DFT results

crystal, symmetry, system, functional, remark, electron effective mass m* [m₀], measured
HS2Ta, #160, -, DFT (LDA), -, 0.59, -
ordered Cs1.5K0.5AgSb0.5As0.5, #6, -, EV93, -, 0.47, -
CuSc5Se8, #216, -, hybrid DFT (HSE06), -, 0.59, -
Al4BInP6, #8, -, DFT-PBEsol, -, 0.29, -
Ag2BGaS4, #5, -, DFT (r2SCAN), -, 0.22, -
Br2CdI2Pb, #12, "two-dimensional structure, 1L nanosheet", r²SCAN+D3(BJ), -, 0.73, -
ordered Mg0.4Zn0.6S0.8Se0.2, #44, -, HISS, -, 0.22, -
GaAl2B2P5, Imm2, -, DFT (r2SCAN), doubtful, 0.35, -
Al3BiO6, #5, -, DFT-PBEsol, -, 0.65, -
ordered ZnSn0.5Ge0.5O3, #146, -, DFT (r2SCAN), -, 0.23, -
As2Se3, #164, -, PBEsol+D3(BJ), -, 0.13, As2Se3 (phase not stated): electron mass = 0.36 m_e
ordered Ba2Zn0.25Hg0.75O3, #1, -, DFT-PBEsol, -, 0.55, -
AgBi3O4Br2, Amm2, -, vdW-DF3-opt1, -, 0.40, -
Cl6Li2RbY, #148, -, r²SCAN+rVV10, doubtful, 2.14, -
BrCl3MoO, #1, -, rev-vdW-DF2, -, 1.41, -
BaMo2O6, #12, -, DFT-PBEsol, doubtful, 2.18, -
O4SbTl, #65, -, hybrid DFT (HSE06), -, 0.18, -
Sn3PbF12, P4/mmm, -, vdW-DF, doubtful: the cell's symmetry or starting geometry may have kept it from a lower structure, 0.60, -
Ir4P4ScTa2Y, #6, -, DFT-PBEsol, -, 0.23, -
ordered InGaTe1.5S1.5, #8, -, BEEF-vdW, doubtful: the gap is so narrow that the bands may be inverted, 0.14, -
NaTaBr6, C2/m, -, rVV10, doubtful, 1.18, -
Mg2ZrTiO6, P21/c, -, rSCAN, doubtful, 1.21, -
Ag3AuCa2S8Si2, #3, -, DFT (r2SCAN), -, 0.57, -
Li4ZnN2, R-3m, -, rSCAN, -, 0.64, -
CuGdO2, #166, -, DFT-PBEsol, -, 2.18, -
ordered Mg0.25Cd0.75S0.5Se0.5, #160, -, DFT-PBEsol, -, 0.11, -
ordered CsRhSe1.5S0.5, #8, -, DFT-PBEsol, doubtful, 0.30, -
BaHfO6PbZr, #8, -, DFT-PBEsol, -, 0.42, -
Mg2SeI2, R-3m, "sheet, 1 layer", r²SCAN+rVV10, -, 0.31, -
InSbS, Cm, -, rev-vdW-DF2, -, 0.18, -
Li2Na2O3SZr, #8, -, DFT-PBEsol, doubtful, 1.44, -
Mg6Zn2SeS5Te2, Fmm2, -, DFT (r2SCAN), -, 0.26, -